DFT results

Cl/α-cristobalite SiO<sub>2</sub>(101) at a coverage of 4.9 nm⁻², etch step (*O)3SiCl + HF(g) + H2O(g) → (*O)3SiF + HCl(g) + H2O(g) (HF replacing Cl, with H2O as the proton's relay), 1.63 nm² cell
functional: HSE06-D3(BJ)//r2SCAN+rVV10
calculated energy gap E<sub>g</sub> of the thin slab with its surface states prior to the reaction: 7.76 eV
E<sub>HOMO</sub> − E<sub>vac</sub> of the slab before reaction: -9.28 eV
E<sub>LUMO</sub> − E<sub>vac</sub> of the slab before reaction: -1.52 eV
calculated gap between the highest occupied and lowest unoccupied levels of the thin slab at the TS, including surface states: 7.29 eV
calculated electronic band gap of the thin slab model at the end of the step, including surface states, with any evolved gas removed: 7.76 eV
highest occupied eigenvalue of the reacted slab, referenced to the vacuum level, with no gas-phase products present: -9.33 eV

β-Si3N4(0001) with 6.0 NH2 and 6.0 NH per nm², etch step (*N)2(*NH)Si(SH) + H2O(g) → (*N)2(*NH)Si(OH) + H2S(g) (H2O replacing SH), 1.50 nm² cell
functional: HSE06-D3(BJ)//r2SCAN+rVV10
calculated energy gap E<sub>g</sub> of the thin slab with its surface states prior to the reaction: 4.36 eV
E<sub>HOMO</sub> − E<sub>vac</sub> of the slab before reaction: -5.16 eV
E<sub>LUMO</sub> − E<sub>vac</sub> of the slab before reaction: -0.80 eV
calculated gap between the highest occupied and lowest unoccupied levels of the thin slab at the TS, including surface states: 4.24 eV
calculated electronic band gap of the thin slab model at the end of the step, including surface states, with any evolved gas removed: 4.39 eV
highest occupied eigenvalue of the reacted slab, referenced to the vacuum level, with no gas-phase products present: -5.08 eV

Si(100)-(2×1), with one F on each dimer atom, etch step (*O)(*Si)(*SiF)SiF + HF(g) → (*O)(*Si)SiF2 + *SiHF (HF breaking the Si-Si dimer bond; O inserted in one of its back bonds), 1.18 nm² cell
functional: HSE06-D3(BJ)//r2SCAN+rVV10
remark: its k-points omit Γ, so the gap may be too wide
calculated energy gap E<sub>g</sub> of the thin slab with its surface states prior to the reaction: 2.10 eV
E<sub>HOMO</sub> − E<sub>vac</sub> of the slab before reaction: -7.22 eV
E<sub>LUMO</sub> − E<sub>vac</sub> of the slab before reaction: -5.11 eV
calculated gap between the highest occupied and lowest unoccupied levels of the thin slab at the TS, including surface states: 2.09 eV
calculated post-reaction thin-slab bandgap (products adsorbed, surface states included): 2.12 eV